ScB2, thin film exposing the (11-20) face, thickness ~11 Å, Al replacing the outermost Sc atoms | GGA-PBEsol | average nearest-neighbor distance: 1.979 Å | vertical distance between the top and bottom atoms: 9.122 Å | substituent–host NN distance in the slab: 2.427 Å
MgAg2Cd (Fm-3m), (110) surface, 4.7 Å film | GGA-PBEsol | average nearest-neighbor distance: 2.822 Å | film thickness (nucleus to nucleus): 2.572 Å | shortest interatomic contact: 2.812 Å
Zn5SeTe4 (R3m), (11-20) surface, 6.4 Å film | r²SCAN | average nearest-neighbor distance: 2.540 Å | film thickness (nucleus to nucleus): 4.688 Å | shortest interatomic contact: 2.384 Å
InGa3As2Sb2 (P3m1, No. 156), (11-20) surface plane, t_film = 4.3 Å | r²SCAN | average nearest-neighbor distance: 2.477 Å | film thickness (nucleus to nucleus): 3.237 Å | shortest interatomic contact: 2.395 Å
CdSiP2 (R3m), (11-20) surface, 7.8 Å film | GGA-PBEsol | average nearest-neighbor distance: 2.271 Å | film thickness (nucleus to nucleus): 7.143 Å | shortest interatomic contact: 2.145 Å
HfZr5N6 (C2/m, No. 12), (010) surface plane, t_film = 9.6 Å | GGA-PBEsol | average nearest-neighbor distance: 2.192 Å | film thickness (nucleus to nucleus): 7.845 Å | shortest interatomic contact: 2.139 Å
AgCuIn4 (I422, No. 97), (100) surface plane, t_film = 6.8 Å | GGA-PBEsol | average nearest-neighbor distance: 2.722 Å | film thickness (nucleus to nucleus): 5.501 Å | shortest interatomic contact: 2.694 Å
MoC (F-43m, No. 216), (110) surface plane, t_film = 8.2 Å | GGA-PBEsol | average nearest-neighbor distance: 1.960 Å | film thickness (nucleus to nucleus): 6.942 Å | shortest interatomic contact: 1.918 Å